Computed values

Formula  Case  Method  Remark  Polar angle of the tail axis measured from the substrate normal [°]
bare m-ZrO2(-111) surface  ordered monolayer of the carboxylic acid C12H25NO2 (R-COOH → RCOO* + H*, R = 11-aminoundecyl, H* on a surface anion), 2.25 molecules per nm², 1 per cell  rev-vdW-DF2  this kind of calculation missed its lab check; such tilts were far too large  68